r2SCAN+rVV10 predicts that the (130) surface of LaMg2Ni (space group Cmcm) (no spin) has a surface energy per unit area of 1.08 J m-2.

r²SCAN predicts that the (110) MnNi$_{3}$Ga surface (space group #15) has a surface energy per unit area of 2.00 J m-2.

r²SCAN predicts that the (31-1) Th$_{4}$Ge$_{3}$N$_{2}$ surface (space group #12) has a surface energy per unit area of 0.94 J m-2.

r²SCAN predicts that the (10-11) MgTi$_{2}$O$_{4}$ surface (space group #160) has a surface energy per unit area of 1.51 J m-2.